Calculated properties

Formula & Space group & System & Functional & Remark & Result \\
\hline
Nb$_2$CO$_2$ & - & free-standing 2D crystal, -1% in-plane biaxial strain & DFT-PBEsol & - & density of states within about 0.2 eV of the Fermi level 0.202 states/eV per atom; energy relative to the unstrained cell 4.516 meV/atom; mean in-plane stress, positive in tension -4.084 N/m \\
Au$_3$AgIn & P3m1 & +2% equibiaxial strain in (0001), other strain components zero & DFT-PBE & - & density of states within about 0.2 eV of the Fermi level 0.322 states/eV per atom \\
ordered Si$_{0.5}$Sn$_{0.5}$ & I$\bar{4}$m2 & - & DFT-PBE & - & density of states within about 0.2 eV of the Fermi level 0.399 states/eV per atom; mean Fermi velocity 12.53 10⁵ m/s \\
RuCo$_2$Cu & Cm & - & DFT-PBE & doubtful & density of states within about 0.2 eV of the Fermi level 1.129 states/eV per atom \\
AuCu3-type LuGa$_3$ & - & - & optB88-vdW & - & density of states within about 0.2 eV of the Fermi level 0.369 states/eV per atom; mean Fermi velocity 8.130 10⁵ m/s \\
NiCu$_2$Al$_3$ & Fmm2 & - & DFT-PBE & - & density of states within about 0.2 eV of the Fermi level 0.430 states/eV per atom \\
Zr2W3N5 & I4/mmm & on the lattice of Zr2Nb3N5 & DFT-PBEsol & - & density of states within about 0.2 eV of the Fermi level 0.586 states/eV per atom \\
C$_5$Si$_3$ & P3m1 & at 2 gigapascals & DFT-PBE & - & density of states within about 0.2 eV of the Fermi level 0.182 states/eV per atom \\
AlBNP & P3m1 & on the lattice of AlBNAs & DFT-r2SCAN & - & density of states within about 0.2 eV of the Fermi level 0.202 states/eV per atom \\
CuZnSSe & P3m1 & -1% biaxial strain in the (10-10) plane & DFT-PBEsol & - & density of states within about 0.2 eV of the Fermi level 0.474 states/eV per atom; mean Fermi velocity 3.965 10⁵ m/s \\
CoNi$_3$Si$_4$ & Pm & strained +3% in shear between [100] and [010] & DFT-PBE & - & density of states within about 0.2 eV of the Fermi level 0.277 states/eV per atom; energy relative to the unstrained cell 4.516 meV/atom; shear stress 3.978 GPa \\
TaVCN & Pmm2 & +0.75% uniaxial strain along [100] & DFT-r2SCAN & - & density of states within about 0.2 eV of the Fermi level 0.643 states/eV per atom; energy relative to the unstrained cell 1.325 meV/atom; uniaxial stress, positive in tension 5.739 GPa \\